DFT results

| compound | space group | case | method | remark | result |
|---|---|---|---|---|---|
| Al(CH3)2Cl2 adsorbed on Al-terminated γ-TiAl(110) | - | - | r2SCAN+rVV10//rev-vdW-DF2 | the same calculation in rev-vdW-DF2 missed its lab check; some starts fell apart, so it may be short-lived; the slab's lower magnetic state isn't used | formation energy relative to Al(s), CH4(g), HCl(g) and H2(g) -2.50 eV |
| reaction SiH2SiH2* → 2 SiH2* on Mo/Si-terminated tetragonal MoSi2(110) | - | - | rev-vdW-DF2 | this method missed its lab check | activation energy from the adsorbed reactant 0.47 eV |
| gas-phase reaction Rh(Me-amd)(C2H4)2 + NH3 → Rh(NH2)(C2H4)2 + HMe-amd | - | Me-amd: N,N'-dimethylacetamidinato | transition-state theory on ωB97M(2)//PBE0-D3(BJ) | not checked against measurements; the saddle lies below the separated products; the barrier from the reactants' complex may be much higher | log10 of the pseudo-first-order rate coefficient (s⁻¹) at 200 °C under 100 Pa of the co-reactant -7.3; log10 of the pseudo-first-order rate coefficient (s⁻¹) at 300 °C under 100 Pa of the co-reactant -4.5; log10 of the pseudo-first-order rate coefficient (s⁻¹) at 400 °C under 100 Pa of the co-reactant -2.5 |
| anatase-type TiO2 with Ge occupying 3 of the Ti sites in 8 formula units | - | disorder modeled by one quasirandom supercell at zero stress | DFT (LDA) | the same calculation in r2SCAN+rVV10 missed its lab check; these methods wrongly put other TiO2 phases below rutile | energy with the rutile phase taken as zero 50.1 meV per formula unit |
| gas-phase reaction FeI3 → FeI2 + I | - | - | ωB97M-V//PBE0-D3(BJ) | unsure, as CCSD(T) disagrees | bond-breaking enthalpy at 298 K 85.8 kJ mol⁻¹; Gibbs free energy of reaction at 298 K and 1 bar 51 kJ mol⁻¹; Gibbs free energy of reaction at 500 K and 1 bar 27 kJ mol⁻¹; Gibbs free energy of reaction at 700 K and 1 bar 2 kJ mol⁻¹ |
| gas-phase reaction TeH(SMe) → TeH + SMe | - | - | PBE0-D3(BJ) | - | r(Te-S), leaving ligand, reactant geometry 2.366 angstrom; Wiberg-Mayer bond order to the leaving group (total) 1.01; relaxed force constant of the bond that breaks 209 N/m; q_Bader(leaving ligand) in the reactant -0.25 e; unrelaxed electronic dissociation energy 241 kJ mol⁻¹ |
| unsupported (10-10) nanosheet of 6 cation layers taken from the wurtzite polymorph of AlN (P6_3mc) | - | 3×2 surface cell, no adsorbates | one-shot HSE06 on r2SCAN+rVV10 orbitals and geometries | not checked against measurements; the k-mesh can miss a band edge | mean IE of the two faces 6.46 eV; χ (mean of both faces) 2.48 eV; calculated band gap (counting any surface states) 3.97 eV |
| HfO2 glass | - | reaction Hf-O + H2 → Hf-H + H-O of one molecule with one Hf-O bond, scission of one 1.91 Å bond chosen for its low-energy product, with 6 O around the attacked hafnium and 2 Hf subtending 140° at the leaving oxygen | rev-vdW-DF2 on r2SCAN+rVV10 geometries | barely checked against measurements; a learned potential made the glass; other bonds change too; probably about 0.2 eV too low, to judge by coupled cluster on molecules; the search is unsure in glasses with a metal; the attacked bond doesn't fully break | ETS (vs. free gas + empty glass) 1.75 eV |
| TaAs | I41md | free-standing 0.6 nm diameter [110] nanowire, 8 atoms per repeat, as Ta4As4, 300 K, current along the wire | PBEsol + non-self-consistent spin-orbit coupling on rescaled r2SCAN geometries | not checked against measurements; partly reconstructed from the ideal cut | G_ball 3.00 G₀; specific ballistic conductance Gb/A 0.824 ×10¹⁵ S/m²; Sharvin conductance per unit area relative to the bulk value 23.1; relative conductivity σ/σ_bulk (constant-τ approximation, same τ for both) 49.8 |
| InGaZnO4 in the amorphous phase | - | Ga atom (bonded to 4 O; 3.02 Å from the defect) at interstitial H (charge -1; as a hydroxyl; nearest metals Zn at 2.4 Å, Zn at 2.6 Å, In at 2.8 Å, In at 2.8 Å and In at 2.9 Å) | DFT (r2SCAN) | such values missed their lab check; a learned potential made the glass; it may ionize in a larger cell; metals trap two of the electrons, and in HSE06 such forms are almost never as stable as charge +1 | ⁷¹Ga QCC (C_Q) 18.0 MHz; quadrupole asymmetry parameter η 0.32 |
| unimolecular decomposition SF2Br⁻ → F⁻ + SFBr in vacuum | - | - | ωB97M-V//ωB97X-D3(BJ) | not checked against measurements | dissociation energy at 0 K 2.34 eV |
| O adlayer on the mixed Al/Ir-terminated IrAl(110) surface | - | periodic surface cell of 1.02 square nanometres | RPBE//rev-vdW-DF2 | not checked against measurements; the surface itself rearranges | average formation energy per adsorbate with respect to O2 gas, 8.8 adsorbates/nm² -2.42 eV; average formation energy per adsorbate with respect to O2 gas, 9.8 adsorbates/nm² -2.35 eV; average formation energy per adsorbate with respect to O2 gas, 11.7 adsorbates/nm² -2.21 eV; average formation energy per adsorbate with respect to O2 gas, 13.7 adsorbates/nm² -2.11 eV; average formation energy per adsorbate with respect to O2 gas, 15.6 adsorbates/nm² -2.00 eV |
| silicon(IV) oxide | - | primary knock-on oxygen atom, α-quartz lattice, CN = 2 (Si), N_atoms = 180, T = 0 K, angle of recoil to one of the atom's bond axes (away from that neighbor) ≈ 3°, to an outward bond vector = 43°, to the c axis = 109°, impact parameter b = 1.1 Å for Si at 1.2 Å along the recoil direction | r2SCAN molecular dynamics | this method missed its lab check in oxides; from the kinematics of one head-on collision with a free atom | minimum incident H ion energy to transfer the threshold displacement energy (any surviving defect) 80.7 eV; minimum incident He ion energy to transfer the threshold displacement energy (any surviving defect) 28.1 eV; minimum incident B ion energy to transfer the threshold displacement energy (any surviving defect) 18.7 eV; minimum incident F ion energy to transfer the threshold displacement energy (any surviving defect) 18.1 eV; minimum incident Ar ion energy to transfer the threshold displacement energy (any surviving defect) 22.0 eV; minimum incident As ion energy to transfer the threshold displacement energy (any surviving defect) 31.0 eV |
| bare Mo(110) | - | inhibitor layer of acetone (bound by acetone → C3H5O* + ½ H2), 1.54 nm² cell | RPBE//r2SCAN+rVV10 | r2SCAN+rVV10 missed its lab check on layers' densities and losses | areal density at saturation (limit: no sites left, or further molecules bound more than 1.8 eV less strongly than the first) 3.9 molecules per nm² |
| O interstitial in amorphous In-Ga-Zn-O (In:Ga:Zn = 1:4:1) | - | site giving a peroxo group in the 0 state, bound through one O to two In at 2.19 and 2.19 Å and through the other to Ga at 1.87 Å and In at 2.27 Å | hybrid DFT (HSE06) | a learned potential made the glass; not checked against measurements, and a related check on crystals missed; one site in one model; includes a lasting rearrangement of the glass | ε(0/-2) − Ev 1.42 eV |
| a (110) superlattice of rutile TiO2 and SnO2 | - | 2 and 2 cation planes in turn, stress-free | r2SCAN+rVV10 | not checked against measurements | formation energy from 0.5 rutile TiO2 and 0.5 rutile SnO2 91.1 meV per formula unit |
| W_4 cluster on monolayer MoTe2 | - | not reacted with the substrate | r2SCAN+rVV10 | this method missed its lab check; rests on an intact structure that is metastable against reacting with the surface | energy of the heaped or upright form less the flat-lying form -0.83 eV |
| vacant O site near the interface of SiO2 on the (001) surface of Si0.75Ge0.25 strained to Si | - | site in the amorphous SiO2 film, 5.6 Å off interface 2, CN = 2 (Si) | hybrid DFT (HSE06) | one site in one model | net spin moment of the cell at charge 0 0.00 μ_B; nearest Si–Si spacing across the vacancy for q = 0 2.47 angstrom |
| perovskite phase of SrZrO3 | - | film orientation (001), biaxial strain +1%, space group Pnma (No. 62), pseudocubic frame with a ≤ b, single domain, temperature 0 K, constant strain | DFT-PBEsol | not checked against measurements | through-thickness large-signal dielectric constant κ for a ±1 MV/cm field swing 36.9; induced OOP polarization at a bias field of 1 MV/cm 3.17 μC/cm²; energy density ∫E dP on charging to 1 MV/cm along the surface normal 1.58 J/cm³ |
| Na/Ga co-substituted wurtzite ZnO with cation-site fractions of 16.7% Na and 16.7% Ga | - | zero stress, one Zn32Na8Ga8O48 special quasirandom structure (SQS) | r2SCAN+rVV10 | this method missed its lab check | εxx^∞ (x ⊥ c) 4.09; εzz^∞ (z ∥ c) 4.17 |
| HfZrO4 | Pc | vacancy of O, polar orthorhombic phase, Hf and Zr in alternate (001) planes, charge -2, on the O site with 2 Hf at 2.13 to 2.25 Å and 2 Zr at 2.13 to 2.26 Å | DFT (r2SCAN) | such values missed their lab check, which had only other elements; the frozen core may make Hf's shifts 10 to 20% too large | initial-state Hf 4f core-level binding energy shift relative to the pristine crystal for an atom 2.1 Å from the defect center -1.01 eV; initial-state Hf 4f core-level binding energy shift relative to the pristine crystal for an atom 2.2 Å from the defect center -0.73 eV |
| Sc-doped polar orthorhombic (Pca2_1) Hf0.5Zr0.5O2 with Sc on 6.25% of cation sites, compensating vacancies on 1.56% and uncompensated vacancies on 3.12% of the O sites | - | no applied stress, one quasirandom Hf15Zr15Sc2O61 supercell, single-domain homogeneous reversal by way of the T phase (P4_2/nmc) | DFT (r2SCAN) | not checked against measurements | ΔEsw (switching barrier) 48.0 meV per formula unit; ΔE(reversed − initial), same dopant site occupancy 12.1 meV per formula unit; c-axis spontaneous polarization, half the polarization change on switching 47.8 μC/cm² |
| H-covered Si(001)-2×1, strained by −1.5% in its plane | - | reaction SiCl2(g) + H* → SiHCl2* (insertion in a surface bond) at a surface Si atom, 2.29 nm² cell | transition-state theory on rev-vdW-DF2//r2SCAN+rVV10 | not checked against measurements | log10 of the rate constant in s⁻¹ from the adsorbed state at 800 °C 9.6; log10 of the rate constant in s⁻¹ from the adsorbed state at 1000 °C 10.0 |
| reaction Ru(C2H5)Cp(CO)2* → RuCp(CO)2* + C2H5* on Ru(0001) precovered with 7.5 NH per nm² | - | periodic surface cell of 1.59 square nanometres | harmonic transition-state theory on rev-vdW-DF2 | this method missed its lab check on clean surfaces' barriers; may be too fast, as any rise to the separated fragments isn't counted | log10 of the forward rate constant in s⁻¹ at 200 °C 3.3; log10 of the forward rate constant in s⁻¹ at 300 °C 4.9; log10 of the forward rate constant in s⁻¹ at 400 °C 6.1; log10(reaction probability per collision from the gas) at 300 °C, site blocking by the layer ignored 0.0 |
| F interstitial in amorphous In-Ga-Zn-O (In:Ga:Zn = 5:1:6) | - | mean over sites, Fermi level at the conduction band minimum, against ½F2 | HSE06 (relaxed in HSE06) | a learned potential made the glass; not checked against measurements | charged-state formation energy (q = -1) -2.97 eV |
| zinc-blende Si0.5Ge0.5 | F-43m | bromine interstitial (Br_i), ordered alloy, at the energy minimum of the migration path | DFT-PBEsol | a rival form or path lies close; not checked against measurements | P_min (q = -1, EF at VBM), lowest principal value of the elastic dipole tensor Pij (P > 0 for expansion) 5.1 eV; P2 (principal elastic dipole components ordered P1 ≤ P2 ≤ P3, positive = expansive), q = -1, EF = E_VBM 8.4 eV; maximum eigenvalue of the elastic dipole tensor Pij for q = -1 and EF = E_VBM (positive = expansive) 18.9 eV |
| monoclinic P21/c ZrO2 co-doped with Sc (6.25%) and V (6.25%) on the cation sublattice | - | zero stress, one Zr28Sc2V2O64 special quasirandom structure (SQS) | r2SCAN+rVV10 | - | average effective coordination number of O 3.2; average first-shell bond length of O 2.101 angstrom |
| Si–Si bond cleavage in the silicon cluster model Si(SiH3)2(OH)-SiH3 by OH⁻ in the presence of N(CH3)4⁺ in aqueous solution | - | 3 extra explicit H2O, [preassociated etchant] = 1 M, associative mechanism | r2SCAN-D4/SMD//B3LYP-D4 | this method missed its lab check; the change with temperature is unreliable | decadic logarithm of the Eyring–Polanyi rate per bond in s⁻¹ at 80 °C with the pre-formed etchant complex at 1 mol dm⁻³ 4.6 |
| gaseous SnH3(NHMe) | - | name: trihydrido(methylamido)tin | ωB97M-V//ωB97X-D3(BJ) | not checked against measurements | vertical IE 8.69 eV; adiabatic ionisation potential (AIP) 7.96 eV |
| Sc3MgRu2 | P4/mmm | structure optimized with r2SCAN | LAK + Boltzmann transport with a constant mean free path | the same calculation in r2SCAN missed its lab check | 295 K ordinary Hall coeff. (low field, B along a, − for electrons, + for holes) 4.78 ×10⁻¹⁰ m³/C; RH (ordinary, B → 0, B ∥ c, T = 295 K, negative if electron-like) -0.142 ×10⁻¹⁰ m³/C; directionally averaged low-field Hall coefficient R0 at T = 295 K 3.14 ×10⁻¹⁰ m³/C |
| reaction MoCp2(NH)* + H* → MoCp(NH)* + CpH* on Mo/N-terminated β-Mo2N(001) | - | - | harmonic transition-state theory on optB88-vdW//rev-vdW-DF2 | the same calculation in rev-vdW-DF2 missed its lab check on barriers; a lower path, on which other bonds change too, may exist | log10 of the reverse reaction rate per site in s⁻¹ at unit coverages and 300 °C -6.5 |
| wurtzite-type AlN with B substituting 16.7% of the cations in c-axis-oriented columns | - | relaxed lattice, Al40B8N48 simulation cell | DFT-PBEsol | the same calculation in HSE06 missed its lab check | calculated band gap (counting any defect levels) 4.39 eV |